Simulation summary

- monoclinic HfO₂ (-111) surface after fluorination (18.3 × 10¹⁴ F atoms/cm²), C atom (bonded to 3 H and N; 1.7 Å above the adsorbate-free surface's top heavy atom) of intact adsorbed HfCp(NMe2)3, coverage 0.76 per nm²: r2SCAN on r2SCAN+rVV10 geometries (remark: the surface is metastable, as it has a lower form; a bond of the surface opens) Bader atomic charge q(C) in the electronic ground state 0.39 e, Bader charge on core-ionised C, counting the hole's positive charge -0.75 e, increase in the adsorbate's Bader electron population with the core hole (an overestimate of the charge transfer) 0.06
- reaction Ru(Me-amd)2(CO)2* + H* → Ru(Me-amd)(CO)2* + HMe-amd* on Al/Ru-terminated RuAl(110), HMe-amd: N,N'-dimethylacetamidine, Me-amd: N,N'-dimethylacetamidinate: rev-vdW-DF2 (remark: this method missed its lab check; only an estimate, as no saddle converged) activation energy Ea (reference: reactants adsorbed separately) 1.11 eV
- pristine rhodium (111) substrate, O atom (in C3NiO3; bonded to C; O-C 1.14 Å) of the adsorbed product of the step Ni(CO)4 → Ni(CO)3* + CO*, coverage 1.01 per nm²: r2SCAN ΔSCF on r2SCAN+rVV10 geometries (remark: not checked against measurements; the product may have lower forms; a charge-transfer final state, so the main line may lie higher) O 1s BE shift (after adding the work function of the surface without adsorbates, reference: O attached to C in Ni(CO)₄ vapor) -2.57 eV, O 1s BE shift due to final-state effects, referenced to O bound to C in Ni(CO)₄ vapor (WF of the adsorbate-free surface added to the BE) -2.40 eV
- H₂O₂-mediated Y–O bond scission in the Y₂O₃ model cluster YF₂(H₂O)-OY(OH)₂(H₂O) in water without cleavage of the etchant's O–O bond, 3 further explicit waters, etchant at 1 mol/L, a second alternative to the lowest path found, a path on which the metal first binds the new group: r2SCAN-D4/SMD//B3LYP-D4 (remark: this method missed its lab check; the metal has fewer neighbors than in many solids, so may react far more easily than its film; the metal may hold too few waters; ωB97M-V's barriers on metals are below measured ones; forms with a further bridge, which can be much lower, were left out) activation free energy at 25 °C (largest rise from the reactants or any earlier minimum) 38.8 kJ/mol
- HfO₂:Gd (Pca2₁, 6.25% cation-site substitution, 1.56% of O sites vacant for charge balance), (111) film at -2% biaxial strain, one quasi-random Hf30Gd2O63 cell, uniform polarization reversal with the polar and spacer layers swapping roles: LDA (remark: the same calculation in r2SCAN+rVV10 missed its lab check; real films switch at far lower fields) intrinsic coercive field for forward switching, from the steepest slope of the energy path 7.7 MV/cm, intrinsic Ec from the steepest slope of the path (backward) 9.0 MV/cm
- a single Al adatom on bare TiC(100): r2SCAN+rVV10 shortest distance to an C atom at the transition state of the lowest-barrier hop 2.41 Å, adatom z coordinate at the saddle point of the easiest hop, with the clean surface's topmost atom at z = 0 2.04 Å, atoms-in-molecules (AIM) charge at the saddle point of the minimum-barrier hop 0.73 e, magnitude of the adatom's Hirshfeld magnetic moment (spin only) at the easiest hop's transition state 0.00 μB
- SiH₂I₂(ads) → SiH₂I(ads) + I(ads) on MoSi₂(112) (tetragonal, Si termination, Br precoverage 6.5 nm⁻²), 1.24 nm² cell: r2SCAN+rVV10//rev-vdW-DF2 (remark: the same calculation in rev-vdW-DF2 missed its lab check on clean surfaces' barriers; the layer has a lower arrangement that the search missed; the barrier may be too high, as the path starts above the reactants' lowest state; the surface itself rearranges; the layer rearranges into a higher form than its reference, and a lower one may exist; it binds differently on the clean surface) ΔEa,app (covered − clean), with gas-phase reference states 2.34 eV
- zinc-blende SiGe (space group F-43m), Ga on Si's site next to a vacancy of Si, an ordered alloy, charge 0, spin 1/2, about C1 symmetry, nucleus: Ga with 4 Ge at 2.42 to 2.56 Å, part of the defect, 4.38 Å from the atom with the most spin: DD-PBE0 on HSE06 geometries Voronoi spin population of the atom 0.003 electrons
- amorphous Ga-Zn oxide (Ga:Zn = 1:1), O atom (neighbours Ga at 1.83 Å (which has 4 O), Ga at 1.86 Å (4 O), Zn at 2.09 Å (3 O); 3.44 Å from the defect) at an O vacancy holding one H (charge 0; as H on metal; the missing O was bonded to 1 Ga and 3 Zn; nearest metals Zn at 1.8 Å, Ga at 1.9 Å, Zn at 1.9 Å, Zn at 2.0 Å and Zn at 3.7 Å): r²SCAN (remark: not checked against measurements; a learned potential made the glass; it may ionize in a larger cell; this form is never the stable one in HSE06) ¹⁷O isotropic hfcc -93.0 MHz, ¹⁷O HFC tensor principal value of least magnitude -86.0 MHz, ¹⁷O hyperfine tensor eigenvalue of second-largest magnitude -86.0 MHz, largest-magnitude principal component of the oxygen-17 hyperfine interaction -107 MHz
- an O vacancy with added 2 H near the interface of amorphous SiO2 on β-Ga2O3(-201), 1.0 Å into the β-Ga2O3 from interface 1: TASK (remark: one site in one model; the passivant doesn't stay bonded at the defect; includes a wider rearrangement of the stack; its depth differs with its charge; the same calculation in HSE06 missed its lab check) thermodynamic transition level ε(+4/+2) relative to the β-Ga₂O₃ VBM 1.46 eV
- RuF5 adsorbed on Ru/Si-terminated CsCl-type RuSi(110) precovered with 7.2 CH3 per nm², 0.97 nm² cell: rev-vdW-DF2 (remark: this method missed its lab check on clean surfaces; the surface itself rearranges; the layer rearranges into a higher form than its reference, and a lower one may exist; an adsorbed state may be short-lived) ΔΔE_ads vs. clean surface (positive = weaker binding) 1.30 eV
- the gas-phase reaction Ti(NEt2)(OMe)3 → Ti(OMe)3 + NEt2: ωB97M-V//PBE0-D3(BJ) (remark: not checked against measurements; unsure, as CCSD(T) disagrees) ΔrG (700 K, 1 bar) 130 kJ/mol
- hydroxylated α-Al₂O₃(0001) surface with 15.3 bridging OH groups per nm², band of the symmetric Mo-F stretch of F bonded to Mo (one mode per cell) at the reacting site before the step O-H* + (O)2MoF4* → (O)3MoF3* + HF (earlier: MoF6 binds at O-H and loses F as HF, then the grafted group loses F as HF to another O-H), 1.4 nm² cell: r2SCAN+rVV10 (remark: such values missed their lab check in r2SCAN+rVV10; less sure, as it couples to atoms that were held) harmonic vibrational frequency 624 cm-1
- α-quartz SiO₂ (space group P3₂21, #154), complex formed by a Hf-on-Si substitution and an Al-on-Si substitution, charge 0, spin 1/2, about C1 symmetry, nucleus: O with 2 Si at 1.61 to 1.62 Å, 4.75 Å from the atom with the most spin: HSE06 (remark: HSE06, which gave the structure, may spread the hole too far) ¹⁷O Fermi contact term -0.32 MHz, A_dip(¹⁷O) (A∥ = A_iso + 2A_dip) -4.54 MHz, quadrupolar coupling constant χ of oxygen-17 -5.08 MHz, asymmetry parameter of the electric-field-gradient (EFG) tensor 0.37, Voronoi spin population of the atom 0.024 electrons, atomic p spin population ρp (PAW sphere) 0.022 electrons
- HF attack on a SiF₃-N(CH₃)₂ cluster representing SiCN with Si–N bond rupture in aqueous medium, 3 further explicit waters, etchant at 1 mol/L, associative path: r2SCAN-D4/SMD//B3LYP-D4 (remark: this method missed its lab check; rough, as its top isn't a saddle; ωB97M-V's Si-N barriers are far below those from measured etch rates) activation free energy at 25 °C (largest rise from the reactants or any earlier minimum) 56.1 kJ/mol, log₁₀(k_TST/s⁻¹) per bond (25 °C, [etchant] = 1 M) 3.0
- reaction Ta(CH3C(CH2)(CH3)N)* → Ta* + CH3C(CH2)(CH3)N* on Si-terminated TaSi2(10-12) precovered with 15.7 Si per nm², 1.53 nm² cell: rev-vdW-DF2 (remark: this method puts whole depositions too far uphill; the surface itself rearranges; the layer rearranges into a lower form than its reference; an adsorbed state may be short-lived; the layer has a lower arrangement that the search missed; the layer is metastable) energy of reaction with all species adsorbed separately 0.29 eV